Calculated properties

hexagonal RhB; PET-OMat-S (machine-learned potential); minimum optical phonon frequency ω_min at the Γ point (imaginary modes negative) 198.1 cm⁻¹